Simulation summary

Formula & Symmetry & Case & Functional & Remark & Result \\
\hline
Hf-substituted wurtzite AlN (cation-site fraction 6.25%) with compensating cation vacancies (cation-site fraction 2.08%) & - & (0001) film under -2% biaxial strain, one quasirandom Al₄₄Hf₃N₄₈ supercell, lowest of the unconstrained polarization-reversal paths found, 48 f.u. reversed & HSE06 on r2SCAN+rVV10 geometries & not checked against measurements & switching barrier 79.5 meV per formula unit \\
amorphous 2:1:3 indium-gallium-zinc oxide & - & O vacancy holding one H (charge 0; as H on metal; the missing O was bonded to 1 In and 2 Zn; nearest metals Zn at 1.9 Å, In at 2.2 Å, Zn at 2.2 Å, In at 2.8 Å and Zn at 3.1 Å) & r2SCAN meta-GGA & not checked against measurements; a learned potential made the glass; it may ionize in a larger cell; this form is never the stable one in HSE06 & standard deviation of the whole ESR pattern from In, Ga and H hyperfine splittings 18.9 mT; standard deviation of the whole ESR pattern from In, Ga and H hyperfine splittings (without the nucleus that adds most) 15.9 mT; participation ratio of the spin (as a share of a cell of about 160 atoms) 0.038 \\
m-hafnium dioxide & - & complex formed by a substitutional Al impurity at the Hf site and a substitutional Ta impurity at the Hf site (Al_Hf–Ta_Hf), charge -1, spin 1/2, about C1 symmetry, nucleus: Hf with 7 O at 2.03 to 2.25 Å, 3.38 Å from the atom with the most spin & PBEsol on HSE06 geometries & hardly checked against measurements for such a metal; the isotropic part lacks core polarization & isotropic ¹⁷⁷Hf hyperfine coupling a 24.7 MHz; axial ¹⁷⁷Hf hyperfine coupling b (A∥ = a + 2b) -0.54 MHz \\
Si2N2O & Cmc21 & Cr migration by the interstitial mechanism, path: the lowest for long-range travel along one line, charge +2 & HSE06 hybrid DFT & not checked against measurements & migration barrier 0.27 eV \\
4H-carborundum & P6₃mc & complex formed by a substitutional Be impurity at the Si site and a substitutional Ti impurity at the Si site (Be_Si–Ti_Si), 4H polytype, charge -1, spin 1/2, on the hexagonal site of Si and the quasi-cubic site of Si, about C1 symmetry, nucleus: Si with 4 C at 1.86 to 1.90 Å, 1.86 Å from the atom with the most spin, the 2nd highest in isotropic coupling's size of 3 such & HSE06 hybrid DFT & the isotropic part lacks core polarization & isotropic ²⁹Si hyperfine coupling a 26.1 MHz; axial ²⁹Si hyperfine coupling b (A∥ = a + 2b) 0.71 MHz \\
the aqueous oxidation of the Ge-Ge bond of GeH(GeH3)2-GeH3 (a cluster model of germanium) by H2SO5 & - & 3 further explicit waters, etchant at 1 mol/L, its parts already together, one-step oxidation & r2SCAN-D4/SMD//B3LYP-D4 & this method missed its lab check & Gibbs energy of the reactant complex relative to the separated reactants (25 °C) 29.3 kJ/mol; Gibbs energy of the transition state relative to the separated reactants (2 Ge-O bonds form, Ge-Ge breaks and O-O breaks, 25 °C) 83.2 kJ/mol; Gibbs energy of the product complex relative to the separated reactants (25 °C) -336.4 kJ/mol \\
reaction Hf(CH3NCH2)(N(CH3)2)2(Cp)* → Hf(N(CH3)2)2(Cp)* + CH3NCH2* on Si-terminated HfSi(210) (axes b < c < a) & - & - & harmonic transition-state theory on RPBE//rev-vdW-DF2 & no saddle was found on the path & log10 of the forward rate constant in s⁻¹ (200 °C) 12.9; log10 of the forward rate constant in s⁻¹ (300 °C) 13.1; log10 of the forward rate constant in s⁻¹ (400 °C) 13.1; log10 of the backward rate constant in s⁻¹ (300 °C, per site at unit coverages) 6.5 \\
elemental silicon-I & - & complex formed by substitutional Ge and substitutional Se (Ge_Si–Se_Si), charge +1, spin 1/2, about C3v symmetry, nucleus: Si with 3 Si at 2.34 to 2.35 Å and 1 Se at 2.51 Å, 4.21 Å from the atom with the most spin, mean of 3 alike & DD-PBE0 on HSE06 geometries & probably depends on the cell's size; the isotropic part lacks core polarization & isotropic ²⁹Si hyperfine coupling a -15.7 MHz; axial ²⁹Si hyperfine coupling b (A∥ = a + 2b) -10.8 MHz \\
tungsten monocarbide & P6̄m2 & vacancy-assisted In migration, at a W lattice site with a paired W vacancy, rich limits bounded by the pure elements or by spontaneously forming vacancies, no competing compounds included & PBEsol on r2SCAN geometries & the same calculation in r2SCAN missed its lab check; diffusion in real samples may be far faster & activation energy of diffusion with equilibrium vacancies (W-rich) 10.12 eV; activation energy of diffusion with equilibrium vacancies (C-rich) 9.63 eV \\
amorphous In-Ga-Zn oxide (In:Ga:Zn = 1:4:1) & - & In atom (bonded to 5 O; 3.63 Å from the defect) at interstitial H (charge +1; as a hydroxyl; nearest metals Ga at 2.3 Å, In at 2.8 Å, Ga at 3.0 Å, Zn at 3.1 Å and Ga at 3.2 Å) & r2SCAN meta-GGA & such values missed their lab check, which had only other elements; a learned potential made the glass; includes a lasting rearrangement of the glass & quadrupole coupling C_Q of ¹¹⁵In -101 MHz; field-gradient asymmetry η 0.60 \\
H₃PO₄-assisted hydrolysis of the Si-H bond of Si(OSiH₃)(SiH₃)₂-H in aqueous solution (cluster model of silicon's native oxide) & - & 3 additional explicit water molecules, 1 M etchant, associative mechanism & r2SCAN-D4/SMD//B3LYP-D4 & this method missed its lab check; the change with temperature is unreliable & log10 of the Eyring rate per bond in s⁻¹ (80 °C, 1 mol/L of etchant) -1.4; log10 of the Eyring rate per bond in s⁻¹ (160 °C, 1 mol/L of etchant) -0.7 \\
amorphous In-Ga oxide (In:Ga = 1:5) & - & O atom (bonded to 1 In and 2 Ga at 1.85 to 2.14 Å), defect-free, quenched sample 3 & LAK on r2SCAN geometries & such values missed their lab check; a learned potential made the glass & quadrupole coupling C_Q of ¹⁷O 5.08 MHz \\